r2SCAN+rVV10 with HSE06 band edges gives a Mn-for-Zn substitution in ordered Cd0.5Zn0.5Te (space group I-42d) (in the growth that favours it most) a formation energy with Fermi level in mid gap of 0.08 eV.
r2SCAN with HSE06 band edges gives Ta on the Li site in Li8 O9 Ta2 (space group P-1) (site 2i at 0.29 0.63 0.05, in the growth that favours it most) (remark: further charges may be stable) a formation energy with Fermi level in mid gap of -2.40 eV.
r2SCAN with HSE06 band edges predicts that a Nb-for-Ti substitution in O20 Sn9 Ti1 (space group C2/m) (in the growth that favours it most) (remark: further charges may be stable; Its formation energy is below zero at every Fermi level, so either the crystal takes up this defect in bulk, or a competing phase that would limit it isn't listed) has a formation energy with Fermi level in mid gap of -1.29 eV.
r2SCAN with HSE06 band edges gives a B-for-C substitution in Al6 C3 N2 (space group R-3m) (site 3a at 0 0 0, in the growth that favours it most) (remark: Its formation energy is below zero at every Fermi level, so either the crystal takes up this defect in bulk, or a competing phase that would limit it isn't listed) a formation energy with Fermi level in mid gap of -0.33 eV.
r2SCAN with HSE06 band edges predicts that V on Hf's site in BaHfN2 (space group P4/nmm) (in the growth that favours it most) has a formation energy with Fermi level in mid gap of 0.56 eV.
r2SCAN with HSE06 band edges predicts that a Nb-for-W substitution in O3 W1 (space group P-421m) (in the growth that favours it most) (remark: The perfect crystal gains by a distortion that a defect or a carrier set off in another calculation, so it is probably unstable at 0 K, and these numbers are for the undistorted form) has a formation energy with Fermi level in mid gap of 1.20 eV.
r2SCAN with HSE06 band edges gives a Nb-for-Ti substitution in tetragonal PbTiO3 (in the growth that favours it most) (remark: further charges may be stable) a formation energy with Fermi level in mid gap of -0.26 eV.
r2SCAN with HSE06 band edges predicts that a Pb-for-Bi substitution in Bi1 O11 Sr2 V3 (space group P-1) (in the growth that favours it most) has a formation energy with Fermi level in mid gap of 0.42 eV.